Calculations on monoclinic Be₃S₄Se₂Zn₃ (space group Cm, #8) (-0.5% uniaxial strain parallel to [001]) with DFT (PBEsol) yield a mean electron effective mass of 0.21 electron masses.
With DFT (PBE), we obtain for Ba2ZrSnO6 (space group P4/mmm) (+1.2% biaxial strain in the (001) plane) a mean electron effective mass of 0.30 electron masses.
With DFT (PBE), we obtain for Mg2SnGeO6 (space group R3) (+1% uniaxial strain along [11-20]) a mean electron effective mass of 0.30 electron masses.
With DFT (PBE), we obtain for Ge3Si2 (space group R3m) (-0.8% biaxial strain in the (0001) plane) a mean electron effective mass of 0.26 electron masses.
Calculations on chalcopyrite magnesium silicon phosphide with mBJ yield a mean electron effective mass of 0.39 electron masses.
With DFT (PBE), we obtain for monoclinic AlNbO₄ (aluminum niobate) (space group P2₁, #4) (lattice fixed to that of ScNbO₄) a mean electron effective mass of 2.39 electron masses.
Calculations on triclinic O₅TaV (space group P1, #1) (lattice fixed to that of TaNbO₅) with AM05 (remark: doubtful) yield a mean electron effective mass of 4.63 electron masses.
Calculations on orthorhombic ordered W₀.₂₅Mo₀.₇₅Te₂ (space group Imm2, #44) (-0.5% uniaxial strain parallel to [100]) with rev-vdW-DF2 (remark: doubtful) yield a mean electron effective mass of 0.47 electron masses.
With r2SCAN+rVV10, we obtain for trigonal Ga₅InN₆ (space group P3m1, #156) (+1% (0001) biaxial strain, out-of-plane dimension fixed) a mean electron effective mass of 0.15 electron masses.
Calculations on tetragonal Ca₂OS (space group P4̄m2, #115) with LDA (VWN) yield a mean electron effective mass of 0.51 electron masses.
With PW91, we obtain for rhombohedral ScAlO₃ (scandium aluminate) (space group R32, #155) (remark: doubtful) a mean electron effective mass of 1.91 electron masses.
Calculations on hexagonal WS₂ (tungsten disulfide) (space group P6₃/mmc, #194) with GLLB-SC yield a mean electron effective mass of 0.52 electron masses.
With DFT-LDA, we obtain for Ge3Si5 (space group Cm) (remark: doubtful) a mean electron effective mass of 0.26 electron masses.
With GLLB-SC, we obtain for rutile germania (space group P4₂/mnm, #136) a mean electron effective mass of 0.26 electron masses.
Calculations on rhombohedral AlGaIn₂O₆ (space group R3, #146) with DFT (PBE) yield a mean electron effective mass of 0.23 electron masses.
Calculations on tetragonal Ba₂O₆TiZr (space group P4/mmm, #123) (+2% (001) biaxial strain, out-of-plane dimension fixed) with PW91 yield a mean electron effective mass of 0.68 electron masses.
With DFT (PBEsol), we obtain for cubic Rb₂NiF₆ (rubidium hexafluoronickelate(IV)) (space group Fm3̄m, #225) a mean electron effective mass of 3.24 electron masses.
With DFT-LDA, we obtain for monoclinic Cd₂MnTe₃ (space group Cm, #8) a mean electron effective mass of 0.13 electron masses.
Calculations on monoclinic GeN₄SiSn (space group Pm, #6) (-1% uniaxial strain parallel to [100]) with DFT (PBEsol) yield a mean electron effective mass of 0.28 electron masses.
Calculations on 2H-WTe2 (space group P63/mmc) (+1.5% biaxial strain in the (0001) plane) with rev-vdW-DF2 (remark: doubtful) yield a mean electron effective mass of 0.46 electron masses.
With DFT (PBEsol), we obtain for orthorhombic Br₃NY₂ (space group Ibam, #72) a mean electron effective mass of 1.02 electron masses.
Calculations on palmierite-type O₈P₂Sr₃ (-0.8% isotropic strain within the (0001) plane) with DFT-LDA yield a mean electron effective mass of 0.46 electron masses.
With DFT (PBEsol), we obtain for trigonal La₂O₂Se (lanthanum oxyselenide) (space group P3̄m1, #164) (+1% (101̄0) biaxial strain, out-of-plane dimension fixed) (remark: doubtful) a mean electron effective mass of 0.83 electron masses.
With DFT (PBEsol), we obtain for orthorhombic HfO₈Si₂Sn (space group Imm2, #44) a mean electron effective mass of 0.33 electron masses.